DFT results

Ag dissolved in tetragonal titanium trialuminide in I4/mmm (chemical potentials bounded by the elemental phases or spontaneous vacancy formation, competing compounds not considered) was studied in RPBE on r2SCAN geometries (remark: the same calculation in r2SCAN missed its lab check; this route is in doubt), where its activation energy for Al-vacancy-mediated diffusion at equilibrium under Ti-rich conditions, referenced to the most stable site equals 2.55 eV and its equilibrium activation energy Q for diffusion via Al vacancies in the Al-rich limit, measured from its lowest-energy site equals 3.63 eV. Ag dissolved in cubic scandium trialuminide in Pm-3m (chemical potentials bounded by the elemental phases or spontaneous vacancy formation, competing compounds not considered) was studied in RPBE on r2SCAN geometries (remark: the same calculation in r2SCAN missed its lab check), where its equilibrium activation energy Q for diffusion via Al vacancies in the Al-rich limit, measured from its lowest-energy site equals 2.36 eV and its activation energy for Al-vacancy-mediated diffusion at equilibrium under Sc-rich conditions, referenced to the most stable site equals 1.78 eV. Within r2SCAN, Ti dissolved in tetragonal copper dialuminide in I4/mcm (chemical potentials bounded by the elemental phases or spontaneous vacancy formation, competing compounds not considered) (remark: this method missed its lab check) is found to have an activation energy for Al-vacancy-mediated diffusion at equilibrium under Cu-rich conditions, referenced to the most stable site of 1.74 eV and an equilibrium activation energy Q for diffusion via Al vacancies in the Al-rich limit, measured from its lowest-energy site of 1.98 eV.